InSnO3 (space group P-31m), -2.4% biaxial strain in the (0001) plane, other dimensions held / mTASK / median energy of the optical transitions 8.887 eV
BeCaO2 (space group I-42d), +1.5% biaxial strain in the (001) plane / r2SCAN / median energy of the optical transitions 10.02 eV / energy relative to the unstrained cell 3.589 meV/atom / mean in-plane stress, positive in tension 3.994 GPa